{"compound": "6-cation-layer free-standing (0001) slab of hexagonal wurtzite ZnO (P63mc)", "system": "2×2 lateral supercell (A = 36 Å²), F⁻ anions added on the positive polar face and H⁺ cations on the negative one, 3 per face", "method": "PBEsol on r2SCAN+rVV10 geometries", "remark": "not checked against measurements; unsure, as the film's gap is nearly or fully closed in r2SCAN+rVV10; includes the effect of the field from its faces' net charge", "slab energy in excess of the bulk crystal and free HF at 0 K, divided by the total area of both surfaces [J m⁻²]": 0.574, "energy above the bulk hexagonal wurtzite phase (P63mc) plus free HF at 0 K [meV per cation]": 108.0}